r2SCAN+rVV10 predicts that the etch step (*Si)SiF3 + *Si-F → *Si + *Si + SiF4(g) (SiF4 leaving, with a neighbour's F; once the site has reacted with 2 F2) on Si(100)-(2×1) slab fully F-capped at the dimers, one F per dimer atom (1.18 nm² surface cell) has a zero-point vibrational energy correction to the activation barrier of -0.04 eV and a zero-point correction to the reaction energy to the separated products of -0.05 eV.

r2SCAN+rVV10 predicts that the reaction Mo(CO)6 → Mo(CO)5* + CO (neutral ligand's displacement) on alpha-cristobalite SiO2 (101) surface, single silanol coverage 4.9 /nm² (1.63 nm² surface cell) has a ZPE correction to the activation barrier, relative to the adsorbed state of -0.03 eV, a ZPE(TS) − ZPE(separated reactants) of -0.01 eV, a ΔZPE_ads before reaction of 0.01 eV and a change in the reaction energy on including ZPE, for separated reactants going to separated products of -0.04 eV.